Formula & Symmetry & Method & Result \\
\hline
YbMg4Te5 & I-4 & r²SCAN+rVV10 & formation energy -1.10 eV/atom \\
Ni$_{3}$Se$_{2}$S & Cmcm & r2SCAN meta-GGA & largest atomic moment 1.16 μB; magnetisation 0.00 T \\
Cs2CuInCl6 & P4/mmm & r²SCAN+rVV10 & net magnetic moment 0.00 μB/atom \\
boron nitride & P6$_{3}$/mmc & an optimally tuned hybrid (PBE-based) & theoretical excess of the least direct gap over the band gap, by the optimally tuned hybrid 0.70 eV; tuned share of exact exchange at short range 32.0 %; spread of the Wannier function that it's tuned on 1.30 Å² \\